Computed values

DFT-LDA gives tetragonal NaMgAsO4 (#82) (remark: doubtful) a hole mass (harmonic mean over directions) of 7.364 m_e.
DFT (PBEsol) predicts that Li2CdI4 (Cmmm) has a formation energy of -1.12 eV per atom.